Computed values

ωB97M(2)//PBE0-D3(BJ) gives the gas-phase reaction MoI5 → MoI4 + I a bond dissociation enthalpy at 298 K of 83.3 kJ/mol.
HSE06 on r2SCAN geometries gives an O atom (bonded to 2 In and 1 Ga; 3.74 Å from the defect) at an O vacancy holding one H (charge +1; as H on metal; the missing O was bonded to 1 In and 3 Zn; nearest metals Zn at 1.9 Å, Zn at 2.3 Å, In at 2.6 Å, Zn at 2.9 Å and Ga at 3.2 Å) in amorphous InGaZnO4 (cooled at 270 K/ps) (remark: such values missed their lab check; a learned potential made the glass; includes a lasting rearrangement of the glass) a quadrupole coupling C_Q of ¹⁷O of 4.56 MHz.